Computed values

* solvated intermediate in oxidation of the Si-Ge bond of cluster SiH2(GeH3)-GeH3 (SiGe model) by HO2⁻ in aqueous solution, 1 further explicit water, etchant at 1 mol/L, multistep oxidation; at this point: adduct: B3LYP-D4/C-PCM silicon–germanium separation along the bond to the leaving group 2.411 Å, Si-O bond length (entering group) 1.865 Å, angle θ between the newly formed bond and the bond to the leaving group (LG) 86 degrees
* bare amorphous Al2O3, ligand transfer O* + Hacnac → O-H* + acnac* (acnac = 4-iminopent-2-en-2-olate), which hands acnac to a top Al atom (originally bonded to 3 O), 1.11 nm² cell: RPBE//r2SCAN+rVV10 (remark: not checked against measurements; one patch of a glass that a learned potential made) adsorption energy of the unreacted molecule (negative = exothermic) -0.80 eV, ΔE_rxn (separated reactants → product) -1.32 eV, energy change of reaction from isolated reactants to product, with the surface in its lowest-energy structure found -0.90 eV
* hydroxylated monoclinic HfO2(001), with 7.6 bridging OH per nm², band of the O-H stretch of OH bonded to two Hf and Mo (one mode per cell) at the reacting site before the step O-H* + O-MoO2Cl* → (O)2MoO2* + HCl (earlier: MoO2Cl2 binds at O-H and loses Cl as HCl), 1.1 nm² cell: rev-vdW-DF2 mean internuclear distance r of the bonds taking part in the stretch 0.976 Å
* 2H-WSe2 in P63/mmc, vacancy of Se next to interstitial H, 2H polytype, at the measured lattice, charge 0, Cs symmetry: r²SCAN interatomic distance d_H–W from the defect H, averaged over 2 adjacent W atoms 1.908 Å, net spin magnetic moment 1 μ_B